{"compound": "Li4ZrTiSi2O10", "space_group": "P4mm, #99", "method": "MACE-MPA-0 (machine-learned potential)", "highest zone-center phonon frequency of the computed cell [1/cm]": 931.6, "mixing enthalpy with respect to P4/nmm Li2TiSiO5 and P4/nmm Li2ZrSiO5 [meV/atom]": 7.023}
{"compound": "SrTiO3 (strontium titanate)", "space_group": "R3m, #160", "method": "DFT-PBEsol", "highest zone-center phonon frequency of the computed cell [1/cm]": 831.3}
{"compound": "MoO3 (molybdenum trioxide)", "space_group": "P4/nmm, #129", "method": "DFT-PBE", "highest zone-center phonon frequency of the computed cell [1/cm]": 959.5}
{"compound": "Sn3Ge3Se3Te2S", "space_group": "Amm2, #38", "method": "PET-OMAD-S (machine-learned potential)", "highest zone-center phonon frequency of the computed cell [1/cm]": 224.4}
{"compound": "zinc-blende GaSb", "space_group": "F-43m", "method": "DFT-PBEsol", "highest zone-center phonon frequency of the computed cell [1/cm]": 219.9}
{"compound": "cubic strontium stannate", "method": "DFT-PBEsol", "highest zone-center phonon frequency of the computed cell [1/cm]": 810.9}
{"compound": "Cs4HfZrI7Br5", "space_group": "P1, #1", "method": "PET-OMat-S+D3(BJ) (machine-learned potential)", "highest zone-center phonon frequency of the computed cell [1/cm]": 230.5, "mixing enthalpy with respect to R-3m Cs4HfZrI12 and R-3m Cs4HfZrBr12 [meV/atom]": 5.908}
{"compound": "LaLuO2Cl2", "space_group": "Imma", "method": "SevenNet-l3i5 (machine-learned potential)", "highest zone-center phonon frequency of the computed cell [1/cm]": 576.0}